Simulation summary

formula & case & method & remark & change in transition-state energy from the clean surface, with both energies relative to the gas [eV] \\
\hline
surface reaction CH$_3$CH$_2$I_ads → CH$_2$CH$_2$I_ads + H_ads on Mo(110) with 10.7 × 10¹⁴ cm⁻² of preadsorbed CO & in-plane cell area 1.12 nm² & rev-vdW-DF2 & this method missed its lab check on clean surfaces' barriers; the barrier may be too high, as the path starts above the reactants' lowest state; the clean surface's value is doubtful; further bonds break past the saddle & 2.08 \\
reaction Ru(C2H5)Cp(CO)2* → Ru(CH3CH)Cp(CO)2* + H* on CO-precovered Ru(10$\bar{1}$5) (8.9 nm⁻²) & in-plane cell area 1.69 nm² & RPBE//rev-vdW-DF2 & it binds differently on the clean surface; the top lies below the separated reactants or products & 2.22 \\